Computed values

revTPSS gives a neutral Ta-on-Mo antisite in TaWMoN3 (R3) (24-atom cell, from the pure elements) (remark: doubtful: it includes the strain energy of another functional's geometry) an E_form of -1.76 eV. SevenNet-0 (machine-learned potential) predicts that a V_Cs (q = 0) center in α-CsCl (32-atom cell, Cs-rich) has an E_form of 3.16 eV. DFT (r2SCAN) gives a Fᵢ (q = 0) center in tetragonal ZrVF₆ (I4/mmm, tetragonal) (32-atom cell, from the pure elements) an E_form of -2.64 eV. DFT-PBE predicts that a V_Zr (q = 0) center in hexagonal ZrN (P6₃/mmc, hexagonal) (36-atom cell, N-rich) (remark: doubtful: it includes the strain energy of another functional's geometry) has an E_form of 0.68 eV.